formula, symmetry, functional, K0 [GPa]
CDP, P2₁/m, hybrid DFT (HSE06), 22
L12 NbRh₃, -, vdW-DF2, 202